DFT results

With HSE, we obtain for IrLiSiZr in F-43m, No. 216 (fixed LiTiIrSi cell) a calculated bandgap energy of 2.1 eV.
Measurements on Mg2SiO4 (Imma) find a formation enthalpy of -2142 kJ/mol (β, 298 K, assessed from calorimetry and phase equilibria). Calculations on wadsleyite (Mg2SiO4) in Imma with MACE-MPA-0 (machine-learned potential) yield an E_form of -2.9 eV per atom.
Calculations on Hf5Os4Co in P4/mmm (+1.5% biaxial strain in the (001) plane) with GGA-PBEsol (remark: doubtful) yield a strain energy per atom of 10.21 meV atom⁻¹.
Calculations on Cd3Mg2S3Se2 in Imm2, No. 44 with GGA-PBEsol yield an E_form of -0.9 eV per atom.
Calculations on HfN5Ti4 in I4/mmm, No. 139 with r²SCAN yield an electronic density of states near the Fermi level (within about 0.2 eV) of 0.412 states/eV per atom.
Calculations on MgCd2Te3 in Cc (+1% uniaxial strain along [010]) with GGA-PBEsol yield an electron effective mass m* of 0.10 m0.
With r²SCAN, we obtain for CoCu4Nb in F-43m, No. 216 ((001) biaxial strain, ε = +1.5%) a strain energy per atom of 5.480 meV atom⁻¹ and an avg. in-plane stress (+ = tension) of 4.661 GPa.
With PET-OMat-S (machine-learned potential), we obtain for AgNi5P in P4/mmm, No. 123 a bulk modulus B of 170 GPa.